First-principles data

- S2SnZn (P4/mmm): DFT (r2SCAN) volume 20.3 Å³/atom
- Mn3Pd3AsP2 (P-62m): DFT (PBE) volume 15.0 Å³/atom
- Co3Fe4Pt (P4/mmm), -2% isotropic strain within the (100) plane: DFT (PBE) volume 12.1 Å³/atom
- zinc tin nitride (ZnSnN2) (R3m), +2% isotropic strain within the (0001) plane: DFT (r2SCAN) volume 14.0 Å³/atom